{"compound": "ZrFe3Si2", "space_group": "C2/m", "method": "r2SCAN, for the best-conducting or the mean polarisation", "remark": "above a zero of ε1 at 0.21 eV that is too damped to count", "lowest plasmon energy (best-conducting or mean polarization) [eV]": 19.13}
{"compound": "V13ZnO18", "space_group": "P1", "method": "r2SCAN+U", "magnetization M [Bohr magnetons per atom]": 0.00}
{"compound": "PbLi3KO4", "space_group": "P-1", "method": "r2SCAN", "crystallographic density Dx [g/cm3]": 4.97, "formation energy with respect to competing phases [meV atom⁻¹]": -2, "cohesive energy Ec [eV atom⁻¹]": 3.88}
{"compound": "Bi6ZrO12", "space_group": "R-3", "method": "r2SCAN+rVV10", "remark": "the magnetic order is undecided", "maximum local magnetic moment [μ_B]": 0.15, "magnetisation μ0M [T]": 0.08, "abs((N_↑ − N_↓)/(N_↑ + N_↓)) at EF [%]": 57, "E(lowest non-FM order) − E(FM) [meV per magnetic atom]": 3}
{"compound": "Ni4NaP2", "space_group": "P4_2/mnm", "method": "r2SCAN", "volume [Å³ per atom]": 12.3}
{"compound": "BeAg2GeSe4", "space_group": "I-4", "method": "r2SCAN", "crystallographic density Dx [g/cm3]": 5.53, "formation energy with respect to competing phases [meV atom⁻¹]": 8, "cohesive energy Ec [eV atom⁻¹]": 3.36}
{"compound": "pyrochlore Y2Ge2O7", "space_group": "Fd-3m", "method": "AMSET (on r2SCAN's bands)", "electron drift mobility in the photodiode [cm²/Vs]": 147.5, "μp in the photodiode [cm²/Vs]": 10.5}
{"compound": "CCl2F2", "space_group": "Fdd2", "system": "(331) surface", "method": "r2SCAN+rVV10", "surface energy γ [J m⁻²]": 0.10}